With DFT (LDA), we obtain for cubic manganese zinc iron oxide MnZnFe4O8 (space group F-43m, cubic) a density of states within about 0.4 eV of the Fermi level of 0.953 states/eV per atom, a spin polarisation near the Fermi level of -63.96 % and a largest spin moment on one atom of 3.954 μB. With DFT (r2SCAN), we obtain for the neutral point defect V_Pt in tetragonal BaPtZn3 intermetallic (space group I4mm, tetragonal) (25-atom supercell) a density of states within about 0.4 eV of the Fermi level of 0.504 states/eV per atom. With DFT-PBEsol, we obtain for the neutral point defect V_Ba (next to 11 Ba and 1 La) in tetragonal Ba8La intermetallic (space group I4/mmm, tetragonal) (27-atom supercell) a density of states within about 0.4 eV of the Fermi level of 1.815 states/eV per atom. Calculations on D022 VAl3 with sX-LDA yield a density of states within about 0.4 eV of the Fermi level of 0.136 states/eV per atom. Calculations on the point defect Gd_Y in GdFeO3-type YTiO3 (1 of 8 replaced) with DFT-PBEsol yield a density of states within about 0.4 eV of the Fermi level of 0.485 states/eV per atom, a spin polarisation near the Fermi level of 32.64 %, a net spin moment of the cell of 14.13 μB and a largest spin moment on one atom of 6.780 μB. With DFT (r2SCAN), we obtain for orthorhombic hafnium tantalum silicide HfTaSi (space group Ima2, orthorhombic) a density of states within about 0.4 eV of the Fermi level of 0.478 states/eV per atom, a shear modulus (Hill average) of 129.3 GPa, a Young's modulus (Hill average) of 314.3 GPa, a Poisson's ratio (Hill average) of 0.215, a longitudinal speed of sound in a polycrystal of 5.334 km/s and a transverse speed of sound in a polycrystal of 3.214 km/s. Calculations on trigonal silver lead oxide Ag5Pb2O6 (space group P-31m, trigonal) with DFT-PBEsol yield a density of states within about 0.4 eV of the Fermi level of 0.118 states/eV per atom. Calculations on the point defect I_Se (next to 3 Sn) in monoclinic TaSn3S4Se4 (space group P2/m, monoclinic) (1 of 8 replaced) with r2SCAN+D3(BJ) yield a density of states within about 0.4 eV of the Fermi level of 0.257 states/eV per atom. With DFT (r2SCAN), we obtain for monoclinic La4SiAs2Se (space group P2/m, monoclinic) (remark: doubtful: the average over energy may be far from the value at the Fermi level itself, and can even change the other way) a density of states within about 0.4 eV of the Fermi level of 0.263 states/eV per atom. With DFT (r2SCAN), we obtain for In substituting for Sn in AgCu4Sn (space group F-43m) (1 in 4) a density of states within about 0.4 eV of the Fermi level of 0.356 states/eV per atom. With DFT (LDA), we obtain for In substituting for Sc (8-fold site) in Sc5Sb3S (space group P63/mcm) (10% In) a density of states within about 0.4 eV of the Fermi level of 0.735 states/eV per atom. With SG4, we obtain for a neutral Ru vacancy in Sc4RuIr3 (space group I4/mmm) (32-atom cell) a density of states within about 0.4 eV of the Fermi level of 0.348 states/eV per atom.